{"compound": "Ba7S12SrZn4", "space_group": "Pm", "method": "PET-MAD-S 1.6+D3(BJ) (machine-learned potential)", "enthalpy of formation [eV per atom]": -2.08}
{"compound": "Ga4AlAs5", "space_group": "Imm2", "method": "DFT-PBE", "remark": "doubtful: it includes the strain energy of another functional's geometry", "enthalpy of formation [eV per atom]": -0.36}
{"compound": "Y3Sc2InN6", "space_group": "P3m1", "method": "DFT-PBEsol", "remark": "doubtful: it includes the strain energy of another functional's geometry", "enthalpy of formation [eV per atom]": -1.80}
{"compound": "Ce3ZrO8", "space_group": "Pm-3m", "method": "DFT-r2SCAN", "remark": "doubtful: it includes the strain energy of another functional's geometry", "enthalpy of formation [eV per atom]": -3.74}
{"compound": "Ca3Sr5", "space_group": "I4/mmm", "method": "DFT-PBE", "enthalpy of formation [eV per atom]": 0.02}
{"compound": "GaIn3Se4", "space_group": "P3m1", "method": "r²SCAN+rVV10", "remark": "doubtful: it includes the strain energy of another functional's geometry", "enthalpy of formation [eV per atom]": -0.64}
{"compound": "ReMoP2I2", "space_group": "Pmc21", "method": "MACE-MPA-0 (machine-learned potential)", "remark": "doubtful: it includes the strain energy of another functional's geometry", "enthalpy of formation [eV per atom]": 0.04}
{"compound": "ZrN", "space_group": "P63/mmc", "method": "DFT-PBEsol", "enthalpy of formation [eV per atom]": -1.89, "measured": "ZrN (Fm-3m): formation enthalpy = -87 kcal/mol (298 K)"}
{"compound": "Al2SeTe", "system": "nanosheet", "method": "DFT-PBEsol", "enthalpy of formation [eV per atom]": -0.46}
{"compound": "Ni2Si", "space_group": "P-62m", "method": "DFT-r2SCAN", "remark": "doubtful: it includes the strain energy of another functional's geometry", "enthalpy of formation [eV per atom]": -0.54, "measured": "Ni2Si (Pnma): formation enthalpy = -139 kJ/mol"}
{"compound": "Rb2Al2As2O7", "space_group": "Imm2", "method": "DFT (LDA)", "remark": "doubtful: it includes the strain energy of another functional's geometry", "enthalpy of formation [eV per atom]": -2.27}
{"compound": "HfSnSi2O8", "space_group": "P-1", "method": "MACE-MPA-0 (machine-learned potential)", "enthalpy of formation [eV per atom]": -2.67}